Simulation summary

Within r2SCAN+rVV10, a surface Si atom (bonded to 2 Ge, and to 2 O of the adsorbate; 1.2 Å below the adsorbate-free surface's top heavy atom) beside intact adsorbed RuO4 on Cl-terminated Si0.5Ge0.5(100)-(2×1) (one Cl per dimer atom) (θ = 0.82 nm⁻²) (remark: one random arrangement of the alloy; at best metastable, as a reacted form is lower; a bond of the surface opens) is found to have a shortest Si-Ge bond distance of 2.43 Å, a maximum Si–Ge bond length of 2.47 Å, a distance from Si to the nearest O atom of the adsorbate of 1.68 Å and a maximum bond length r_max(Si–O_ads) of 1.69 Å.